compound	symmetry	method	lowest optical phonon at the zone centre (negative if imaginary) [cm⁻¹]
Pd₂Ag₂Zn	#139	HSE06 hybrid DFT	82.93